CSe (Pnma)
functional: HSE06+D3
softest optical mode frequency at q = 0 (negative if unstable): -25.82 cm-1

Al5N2As2Sb (R3m, #160)
functional: DFT (r2SCAN)
softest optical mode frequency at q = 0 (negative if unstable): 46.69 cm-1

NaLuSe2 (R-3m, #166)
functional: DFT-PBEsol
softest optical mode frequency at q = 0 (negative if unstable): 108.8 cm-1

CrMn2Pt (P4/mmm, #123)
functional: PET-OMat-S (machine-learned potential)
softest optical mode frequency at q = 0 (negative if unstable): 110.8 cm-1

VPdNi2Ge2 (P4mm, #99)
functional: DFT-PBEsol
softest optical mode frequency at q = 0 (negative if unstable): 97.83 cm-1

Zr3C2 (R-3c, #167)
functional: DFT-PBEsol
softest optical mode frequency at q = 0 (negative if unstable): 140.5 cm-1
phonon-limited basal-plane resistivity at 300 K: 43.29 μΩ·cm
phonon-limited resistivity along the c axis at 300 K: 63.33 μΩ·cm
electron-phonon mass enhancement parameter λ: 0.380
electron MFP at 300 K: 4.205 nm

MgCd2Zn5O8 (P3m1, #156)
functional: PET-OMat-S+D3(BJ) (machine-learned potential)
softest optical mode frequency at q = 0 (negative if unstable): 29.95 cm-1
mean κ_lat (T = 300 K): 12.23 W m-1 K-1
lattice contribution to the thermal conductivity normal to the c axis at 300 K: 15.31 W m-1 K-1
c-axis lattice thermal conductivity at 300 K: 6.063 W m-1 K-1
mean phonon thermal conductivity κ_ph at 300 K, excluding phonon-isotope scattering: 12.99 W m-1 K-1

cesium hexachloroantimonate (R-3, #148), -2.4% isotropic strain within the (0001) plane
functional: DFT-PBEsol
softest optical mode frequency at q = 0 (negative if unstable): 42.47 cm-1
relative permittivity ε_r (electronic contribution, averaged over directions): 3.274
orientationally averaged refractive index in the long-wavelength limit: 1.810
optical birefringence (extraordinary minus ordinary): 0.022

Cd2ZnO3 (Cc, #9)
functional: SevenNet-0 (machine-learned potential)
softest optical mode frequency at q = 0 (negative if unstable): 55.45 cm-1

AgAlSiSe4 (I-4), +2% uniaxial strain along [001]
functional: DFT (r2SCAN)
softest optical mode frequency at q = 0 (negative if unstable): 51.28 cm-1
relative permittivity ε_r (electronic contribution, averaged over directions): 6.213
orientationally averaged refractive index in the long-wavelength limit: 2.493
optical birefringence (extraordinary minus ordinary): -0.022

V3GaO6 (R3, #146), lattice parameters set to ScV3O6 values
functional: MACE-MPA-0 (machine-learned potential)
softest optical mode frequency at q = 0 (negative if unstable): 108.7 cm-1

LiVF6 (C2/m, #12)
functional: r2SCAN+D3(BJ)
softest optical mode frequency at q = 0 (negative if unstable): -44.34 cm-1
relative permittivity ε_r (electronic contribution, averaged over directions): 2.481
orientationally averaged refractive index in the long-wavelength limit: 1.575